CdGa4Sb4Se [Pmn21], (010) face
functional: r2SCAN+rVV10
ionization potential (IP): 4.5 eV

NiTeO3 [Pnma], (001) face
functional: r2SCAN+U
ionization potential (IP): 5.9 eV